Simulation summary

According to r2SCAN+rVV10, polar orthorhombic (space group No. 29) Hf0.5Zr0.5O2 co-substituted with Y (3.12% of cation sites) and Sc (3.12% of cation sites) plus compensating O-site vacancies (1.56% of O sites) (zero external stress, single Hf15Zr15YScO63 SQS cell, concerted ferroelectric switching by O migration across the cation layers via Pbcm) has a mean distance moved by the anions relative to the cations of 0.704 Å and an effective anion charge averaged over the switching path of -2.02 e.